Simulation summary

r²SCAN+rVV10 run on beta-gallium selenide, selenium-site nickel, 1 in every 16 substituted finished: substitution energy = 3.29 eV
DFT (PBEsol) run on InNbO4 (indium niobate) in P2/c, indium-site cadmium, 1 in every 4 substituted finished: substitution energy = 3.06 eV
r²SCAN+D3(BJ) run on Ga8TeSe3S4 in Pm, P substituting for S (site 1 of 4), 1 in 8 finished: substitution energy = 1.80 eV
PET-OMAD-S (machine-learned potential) run on NbMo2SiC4 in P3m1, Ge substituting for C (next to 3 Nb and 1 Si), 1 in 16 finished: substitution energy = 1.26 eV
DFT (PBEsol) run on ZrTe (zirconium monotelluride) in P-6m2, tellurium-site phosphorus, 1 in every 18 substituted finished: substitution energy = -0.45 eV
DFT (PBEsol) run on Pt11Al5 in P2/m, Zn substituting for Pt (site 1 of 7), 1 in 22 finished: substitution energy = -0.49 eV
DFT (PBEsol) run on Mg2PN3 in Cmc21, magnesium-site palladium, 1 in every 12 substituted finished: substitution energy = 4.09 eV
DFT (r2SCAN) run on Y2RuNi3P4 in P-4m2, phosphorus-site antimony (site 2 of 3), 1 in every 16 substituted finished: substitution energy = 2.21 eV
r²SCAN+D3(BJ)-ATM run on perovskite lanthanum lutetium oxide, lanthanum-site hafnium, 1 in every 8 substituted finished: substitution energy = 3.27 eV
r²SCAN+D3(BJ)-ATM run on CdZn3S2Te2 in Cm, zinc-site copper (site 6 of 6), 1 in every 12 substituted finished: substitution energy = 1.17 eV
SevenNet-l3i5 (machine-learned potential) run on Ca2Al2O5 (dicalcium aluminate) in Ima2, calcium-site copper, 1 in every 8 substituted finished: substitution energy = 6.05 eV
MACE-MPA-0 (machine-learned potential) run on SiSb4Te7 in P-3m1, silicon-site indium, 1 in every 4 substituted (remark: doubtful: it includes the strain energy of another functional's geometry) finished: substitution energy = -0.98 eV
hybrid DFT (HSE06) run on La3TiSb5 in P63/mcm, titanium-site magnesium, 1 in every 4 substituted finished: substitution energy = 1.04 eV
hybrid DFT (HSE06) run on L12 Pt3In in Pm-3m, indium-site arsenic, 1 in every 8 substituted finished: substitution energy = 1.37 eV
SCAN+rVV10 run on CaLa2O4 in Fd-3m, oxygen-site sulfur, 1 in every 32 substituted (remark: doubtful: it includes the strain energy of another functional's geometry) finished: substitution energy = 2.28 eV
DFT (PBEsol) run on tialite (aluminum titanate), titanium-site zinc, 1 in every 6 substituted finished: substitution energy = 8.82 eV
DFT (LDA) run on Sn2SiGe3 in P1, germanium-site bismuth (site 3 of 6), 1 in every 12 substituted (remark: doubtful: it includes the strain energy of another functional's geometry) finished: substitution energy = 0.95 eV
MS1 run on InGaAs2 in R-3m, Tl substituting for Ga, 1 in 7 (remark: doubtful: it includes the strain energy of another functional's geometry) finished: substitution energy = 0.51 eV
r²SCAN+rVV10 run on Nb14MoIn in P4/mmm, niobium-site vanadium (site 2 of 5), 1 in every 28 substituted finished: substitution energy = 0.40 eV
hybrid DFT (HSE06) run on Al6As5Sb in Pmm2, aluminum-site germanium (site 1 of 4), 1 in every 12 substituted finished: substitution energy = 1.94 eV
r²SCAN+SOC run on LaZnIn in P63mc, indium-site mercury, 1 in every 8 substituted (remark: doubtful: it includes the strain energy of another functional's geometry) finished: substitution energy = 0.26 eV
DFT (PBEsol) run on Sc2AgGa in P4/mmm, gallium-site zinc, 1 in every 8 substituted finished: substitution energy = 0.57 eV
PET-OMAD-S+D3(BJ) (machine-learned potential) run on cubic SrTiO3 in Pm-3m, Si substituting for Ti, 1 in 8 finished: substitution energy = 1.24 eV
MS1 run on Mg4STe3 in Pmn21, sulfur-site chlorine, 1 in every 4 substituted (remark: doubtful: it includes the strain energy of another functional's geometry) finished: substitution energy = 2.22 eV
MACE-MPA-0 (machine-learned potential) run on Cu3Au-type TiPt3, titanium-site chromium, 1 in every 8 substituted finished: substitution energy = 2.27 eV
MACE-MPA-0 (machine-learned potential) run on La2Rh5B4 in Fmmm, Pt substituting for Rh (site 1 of 3), 1 in 15 finished: substitution energy = 0.16 eV
hybrid DFT (HSE06) run on Ba2ZnBi2 in Cmc21, Sn substituting for Bi (8-fold site), 1 in 12 finished: substitution energy = 1.27 eV
hybrid DFT (HSE06) run on Hf6RuGa2 in P-62m, Pb substituting for Ga, 1 in 6 finished: substitution energy = 0.63 eV
hybrid DFT (HSE06) run on cubic BaFeO3 in Pm-3m, Ge substituting for Fe, 1 in 7 (remark: doubtful: it includes the strain energy of another functional's geometry) finished: substitution energy = -1.33 eV
DFT (r2SCAN) run on Mn2VPO7 in Cm, manganese-site aluminum, 1 in every 8 substituted finished: substitution energy = -2.12 eV
DFT (LDA) run on α-gallium oxide, gallium-site silicon, 1 in every 16 substituted (remark: doubtful: it includes the strain energy of another functional's geometry) finished: substitution energy = -0.22 eV
MACE-MPA-0 (machine-learned potential) run on Y5Ge3 in P63/mcm, Bi substituting for Y (8-fold site), 1 in 20 finished: substitution energy = 1.43 eV